We ran PBEsol on ordered Cd0.5Zn0.5S in Cm (strained +1.8% in shear between [100] and [010]) and found that its harmonic average of the effective mass of holes over crystal directions is 0.383 m0, its strain energy Es is 0.468 meV/atom and its shearing stress is 0.375 GPa.